First-principles data

formula, space group, theory, elastic constant C44 [GPa], elastic constant C55 [GPa], elastic constant C66 [GPa], elastic constant C15 [GPa], elastic constant C25 [GPa], elastic constant C35 [GPa]
CaLa₂Se₄Y, P2/m, r2SCAN+rVV10, 61.9, 61.6, 42.2, -26.0, 26.7, -0.3